Calculated properties

Compound & Case & Method & Remark & Result \\
\hline
atomic O on the N-terminated ε-TaN(10-11) surface & the most weakly bound atom of an adsorbed layer of 4.8 O atoms/nm² (4 per cell), with the others left on the surface, most stable site & rev-vdW-DF2 & - & maximum host-atom displacement induced by all O atoms in the cell 0.20 Å; total host strain energy E_strain from all O atoms in the cell 0.90 eV \\
subsurface interstitial S under the Si-terminated MnP-type RhSi(011) surface & lattice setting b < a < c, 1.3 × 10¹⁴ S atoms/cm², most stable site at depth ≤ 2.15 Å & rev-vdW-DF2 & metastable, as a structure with a displaced host atom lies over 1 eV lower & largest atomic displacement in the host lattice 0.89 Å; energy cost of distorting the host lattice 3.13 eV \\